DFT results

## H-passivated Si0.5Ge0.5(100)-2×1 (one H on every dimer atom) after an uptake of 0.8 HF/nm², recoil ejection of H from the surface, PKA: outermost H with 1 H–Ge bond to the surface, direction: outward normal, cell: 1.22 nm², temperature: 0 K
DFT-r2SCAN results
remark: not checked against measurements
frozen-atom removal energy (to take neutral H far away with every atom frozen): 3.18 eV

## third transition state in the aqueous cleavage of the Si-Si bond of SiH(SiH3)2-SiH3 (a cluster model of silicon) by OH⁻, 3 further explicit waters, etchant at 1 mol/L, associative path; at this point: H transfer
ωB97M-V/SMD//B3LYP-D4 results
intrinsic atomic orbital charge on the central Si: 0.66 e
intrinsic atomic orbital charge on the leaving Si: -0.08 e

## clean Cu(111) surface after uptake of 18.2 O atoms/nm², removal of one surface atom as Cu(g), A = 0.66 nm² per surface cell
rev-vdW-DF2//r2SCAN+rVV10 results
remark: not checked against measurements; a rebuilt layer, which a real surface needn't reach; an upper bound; r2SCAN+rVV10's magnetism here may be an artefact
removal energy (at the easiest site found, with any ligands taken from the surface): 3.79 eV

## a free-standing (100) film of 6 cation layers cut from non-polar orthorhombic (Pbcn) ZrO2, indexed on a 5.0 × 5.6 × 5.2 Å cell, with 1 H2O taken up on each face per 29 Å² cell
r2SCAN on r2SCAN+rVV10 geometries results
remark: the same calculation in r2SCAN+rVV10 missed its lab check; the Pbcn crystal isn't quite a minimum
surface energy (mean of both faces, relative to the crystal and free H2O at 0 K): 0.8 J/m2
energy change from the bare film (per H2O taken up, negative if favorable): -2.225 eV

## the (20-21)[1-210] symmetric tilt grain boundary in hcp Ti
DFT-PBEsol results
remark: not checked against measurements
work of separation: 4.03 J/m²

## cyclo[CCCH2CH2CCCH2CH2]* + O* → cyclo[CCCH2CH2CCCH2CH]* + OH* on Ir(211)
harmonic transition-state theory on r2SCAN+rVV10//rev-vdW-DF2 results
remark: the same calculation in rev-vdW-DF2 missed its lab check on barriers
log10 of the forward rate constant in s⁻¹ (200 °C, per site at unit coverages): -3.3
log10 of the forward rate constant in s⁻¹ (300 °C, per site at unit coverages): -0.4
log10 of the forward rate constant in s⁻¹ (400 °C, per site at unit coverages): 1.6
log10 of the backward rate constant in s⁻¹ (300 °C, per site at unit coverages): -2.7

## reaction CH3N* → CH2N* + H* on Si-terminated ZrSi2(021) (axes c < a < b)
harmonic transition-state theory on rev-vdW-DF2 results
remark: this method missed its lab check on barriers
log10 of the forward rate constant in s⁻¹ (200 °C): 5.0
log10 of the forward rate constant in s⁻¹ (300 °C): 6.3
log10 of the forward rate constant in s⁻¹ (400 °C): 7.2
log10 of the backward rate constant in s⁻¹ (300 °C, per site at unit coverages): 7.4

## N on O's site in a stack of amorphous SiO2 between Ru(0001) electrodes with 1.1 more O per nm², interface 1, 1.2 Å from the electrode's outermost plane, site bonded to 1 Ru and 1 Si, 10.5×10¹³ /cm²
LAK results
remark: one site in one model; the defect moves or rebonds away from this site
number of Bader electrons that the electrode gains from the defect: -0.21
Bader charge of the N atom: -1.57 e

## amorphous SiO2 (densified), one CO2 molecule, single-cell bottleneck in a ring containing 8 silicon and 8 oxygen atoms, center-to-nearest-atom distance 2.11 Å in the pristine glass, closest approach 2.43 Å between C and O, evaluated at the transition state
r2SCAN+rVV10 results
remark: the glass is a bond-switching model; a lower path may be missing
harmonic wavenumber of the guest with the glass held still (7th highest mode): 250 cm-1
harmonic wavenumber of the guest with the glass held still (8th highest mode): 200 cm-1

## wurtzite-type Al0.75Sc0.25N with boron substituted on 4.17% of the cation sites, zero pressure, one Al34Sc12B2N48 SQS
r2SCAN+rVV10 results
remark: the same calculation in HSE06 missed its lab check
calculated band gap (counting any defect levels): 3.8 eV

## Mo (Im-3m), step along [010] on the (100) surface, unreconstructed, one layer high, from the vicinal (901) surface with terraces 14.1 Å wide
DFT-PBEsol results
remark: rough, as it depends on the slab's thickness; such dipoles came out smaller than the few measured ones
step dipole moment per period (positive if it lowers the work function): 0.021 D

## gaseous SnHBr2, name: dibromohydridotin
ωB97X-D3(BJ) results
zero-point energy: 0.214 eV

## Al(CH3)Cl on Al-terminated Al3Ti(110)
r2SCAN+rVV10//rev-vdW-DF2 results
remark: the same calculation in rev-vdW-DF2 missed its lab check
formation energy (against Al(s), CH4(g), HCl(g) and H2(g)): -1.72 eV

## amorphous multicomponent oxide with In, Ga and Zn cations in a mole ratio of 1:1:2, In atom (with a share of the trapped electrons; neighbours O at 2.10, 2.10, 2.12 and 2.13 Å; nearest metal In at 2.93 Å; 2.44 Å from the defect) at an O vacancy (charge 0; the missing O was bonded to 2 In and 1 Ga; nearest metals In at 2.0 Å, In at 2.4 Å, Ga at 2.6 Å, Zn at 3.1 Å and In at 3.8 Å)
r2SCAN ΔSCF results
remark: not checked against measurements; a learned potential made the glass
core-level In 3d binding-energy shift (relative to its element's mean in the defect-free film): -0.76 eV

## gas-phase reaction Te(OiPr)2 + H2O → Te(OH)(OiPr) + iPrOH
transition-state theory on CCSD(T)//PBE0-D3(BJ) results
remark: not checked against measurements; the barrier from the reactants' complex may be much higher
log10 of the rate per molecule in s⁻¹ under 100 Pa of the co-reactant (200 °C): -5.3
log10 of the rate per molecule in s⁻¹ under 100 Pa of the co-reactant (300 °C): -4.0
log10 of the rate per molecule in s⁻¹ under 100 Pa of the co-reactant (400 °C): -3.1

## gaseous TiCp(OH)3, name: (cyclopentadienyl)trihydroxotitanium
r2SCAN-D4//ωB97X-D3(BJ) results
remark: not checked against measurements
vertical ionization energy: 8.83 eV
adiabatic ionization energy: 8.12 eV
adiabatic electron affinity: 0.29 eV
anion vertical detachment energy: 0.80 eV

## the second transition state in the aqueous cleavage of the Si-O bond of Si(OH)-O at a bridgehead of the cage Si(OSiH2O)3SiH (a cluster model of SiO2) by water, 3 further explicit waters, in pure water, associative path; at this point: Si-O breaks and 3 H transfers
ωB97M-V/SMD//B3LYP-D4 results
Si-O Wiberg bond order (bond to the leaving group): 0.47
intrinsic atomic orbital charge on the central Si: 1.86 e
intrinsic atomic orbital charge on the leaving O: -0.99 e

## non-crystalline In-Ga oxide of metal composition In:Ga = 1:1, Ga atom (with a share of the trapped electrons; neighbours O at 1.88, 1.91 and 1.95 Å; nearest metal Ga at 2.56 Å; 1.7 Å from the defect) at an O vacancy (charge 0; the missing O was bonded to 1 In and 2 Ga; nearest metals Ga at 1.7 Å, Ga at 1.7 Å, In at 2.5 Å, In at 2.9 Å and Ga at 3.2 Å)
DFT-r2SCAN results
remark: a learned potential made the glass
gain of s electrons in the atom's sphere (relative to the same atom without the defect): 0.09

## amorphous multicomponent oxide with In, Ga and Zn cations in a mole ratio of 2:1:3, hydroxyl's O at interstitial H (charge +1)
r2SCAN ΔSCF results
remark: a learned potential made the glass; some sites include a lasting rearrangement of the glass
scatter (1σ) of the core-level O 1s binding-energy shift (over 8 sites): 0.46 eV

## a-InGaZnO4 at a low density of 5.24 g/cm³, O atom (bonded to 2 Ga and 1 Zn; 2.71 Å from the defect) at an O vacancy holding one H (charge +1; as H on metal; the missing O was bonded to 2 In and 1 Zn; nearest metals In at 2.0 Å, In at 2.1 Å, Zn at 2.2 Å, Zn at 3.1 Å and Ga at 3.2 Å)
DFT-r2SCAN results
remark: not checked against measurements; a learned potential made the glass; without the cell's charged background, about 0.2 eV higher per unit of positive charge; with the core hole its sign may differ
initial-state O 1s binding-energy shift (relative to its element's mean in the defect-free film): 0.47 eV
initial-state O 1s binding-energy shift (relative to the same atom without the defect): 0.19 eV

## cubic BAs (F-43m), interstitial H next to interstitial H, charge 0, C3v symmetry, local vibrational mode: the 2nd highest of 6, mainly a stretch of As-H
RPBE at r2SCAN's lattice results
remark: the cell may be too small
harmonic wavenumber (64-site cell, one k-point): 2041 cm-1

## Y3Pd4 (R-3, rhombohedral), after r2SCAN structural relaxation
PBEsol + Boltzmann transport with a constant relaxation time results
remark: the same calculation in r2SCAN missed its lab check on Hall coefficients for a constant mean free path; the mean Hall coefficient's sign depends on the scattering that is assumed
ordinary weak-field Hall coefficient at 295 K (negative if electron-like) (field along a): -1.71 ×10⁻¹⁰ m³/C
ordinary weak-field Hall coefficient at 295 K (negative if electron-like) (field along c): 1.07 ×10⁻¹⁰ m³/C
ordinary weak-field Hall coefficient at 295 K (negative if electron-like) (averaged over directions): -0.785 ×10⁻¹⁰ m³/C

## Si (silicon) (Fd-3m, cubic), Co_i at the 30° Shockley partial, Burgers vector 1/6⟨112⟩, line along ⟨110⟩, glide plane (111), core structure: glide set, with its core atoms paired along the line, one defect per 15.4 Å of line
HSE06 on r2SCAN geometries results
remark: not checked against measurements
most stable charge state (at the core, Fermi level at mid-gap): 1 e
most stable charge state (in the bulk, Fermi level at mid-gap): 1 e
transition level above the bulk valence band (+1/0, at the core): 0.67 eV
transition level above the bulk valence band (+1/0, in the bulk): 1.13 eV

## Al2Ti (Cmmm), 0.2 at.% excess Al, with the a axis shorter than b
PBEsol + transition-state theory with r2SCAN vibrations results
remark: the same calculation in r2SCAN missed its lab check on diffusion in compounds; a lower path may exist
Arrhenius activation energy at 300 °C of the net-transport (not tracer) diffusivity of Al (along a): 3.17 eV
log10 of the net-transport (not tracer) diffusivity of Al in cm²/s at 100 °C (along a): -43.0
log10 of the net-transport (not tracer) diffusivity of Al in cm²/s at 300 °C (along a): -28.4
log10 of the net-transport (not tracer) diffusivity of Al in cm²/s at 400 °C (along a): -24.2

## Ti-doped t-Hf0.5Zr0.5O2 (P42/nmc, 12.5% Ti on cation sites), epitaxially strained to the (001) plane of the polar phase at +2% biaxial strain, in its own lowest-energy orientation, single Hf14Zr14Ti4O64 SQS
r2SCAN+rVV10 results
remark: the tetragonal cell is distorted, and is tetragonal only on average
volume per cation site: 34.02 Å³
mean in-plane stress (positive if tensile): 3.2 GPa

## Ta3S2 (Aem2), r2SCAN structure, axes c < a < b
r2SCAN with spin–orbit coupling results
remark: its Fermi surface is small, so slight doping could change this greatly
mean Fermi velocity: 1.99 ×10⁵ m/s

## F_O in amorphous Ga-Zn oxide (Ga:Zn = 1:5), n-type limit (E_F at the CBM), chemical potentials set by ½F2 and ½O2, original first shell of the O site: Ga at 1.81 Å, Zn at 1.86 and 1.92 Å
DFT-r2SCAN results
remark: a learned potential made the glass; not checked against measurements; one site in one model
formation energy (charge +1): -1.05 eV

## AlMeCl2 adsorbed on fluorinated monoclinic HfO2(-111), with 18.3 F per nm², coverage 0.76 per nm², intact
r2SCAN+rVV10 results
remark: the surface is metastable, as it has a lower form; a bond of the surface opens
net Bader charge on the adsorbate: 0.19 e
vacuum level shift on adsorption: -0.58 eV

## Pt (platinum) (Fm-3m, cubic), unsupported 1.11-nm-thick nanosheet with (110) faces, made, 8-layer slab at 300 K, current in the [001] direction
PBEsol + non-self-consistent spin-orbit coupling results
remark: not checked against measurements
ballistic conductance per width (Fermi level shifted by -0.2 eV): 13.5 G₀/nm
ballistic conductance per width (Fermi level shifted by -0.1 eV): 13.0 G₀/nm
ballistic conductance per width (Fermi level shifted by +0.1 eV): 13.3 G₀/nm
ballistic conductance per width (Fermi level shifted by +0.2 eV): 12.5 G₀/nm

## Sc/Ta co-doped tetragonal Hf0.5Zr0.5O2 (P42/nmc) with 3.12% Sc and 3.12% Ta on the cation sites, zero pressure, one Hf15Zr15ScTaO64 SQS
r2SCAN+rVV10 results
remark: this method missed its lab check
energy relative to the polar Pca21 phase: 54.2 meV per formula unit

## SrAu2Sn2 (P4/nmm), r2SCAN structure
DFT-HSE06 results
ballistic conductance per area (across the (001) plane): 0.358 ×10¹⁵ S/m²
ballistic conductance per area (across the (100) plane): 0.515 ×10¹⁵ S/m²
ballistic conductance per area (across the (110) plane): 0.501 ×10¹⁵ S/m²
ballistic conductance per area (across the (101) plane): 0.507 ×10¹⁵ S/m²
ballistic conductance per area (across the (111) plane): 0.496 ×10¹⁵ S/m²

## beta-silicon nitride, substitutional Ge impurity at the N site (Ge_N), N site with 3 Si ligands, mean bond length 1.73 Å, net spin moment 1 μB when the charge is +2 and 0 μB when it is +1
DFT-HSE06 results
remark: one charge is never the lowest (negative U); such values missed their lab check
emission width at 0 K (electron capture at charge +2): 0.62 eV